DFT results

Experimentally, PtTe2 (P-3m1) has a density of 9.8 g/cm³ (CdI2 type, single crystal, slightly Pt-deficient, trace S, hydrostatic weighing). We ran vdW-DF-cx on PtTe2 in P-3m1 and found that its density is 10.18 g/cm³, its energy above competing phases is -75 meV/atom and its states at Fermi level is 0.46 per eV per atom.
We ran the study of a defect (r²SCAN+rVV10, against HSE06's band edges) on zinc in an interstitial position in t-Te and found that its defect's formation energy in mid-gap, under the growth that favours it is 1.77 eV and its interstitial's formation energy in mid-gap, from its element is 0.70 eV.
When Al2PdSr2 in Immm, orthorhombic is calculated with r2SCAN, the volume is 26.0 Å³/atom.
We ran r2SCAN on HoScO3 in Pnma and found that its formation energy is -3.89 eV/atom.